DFT results

formula, space group, theory, result
full-Heusler Na₂TlSb, -, DFT-r2SCAN, net magnetic moment μ 0.00 μB/atom
GdCoIr₂B₂, P6/mmm, DFT-r2SCAN, mean atomic volume 12.5 A^3/atom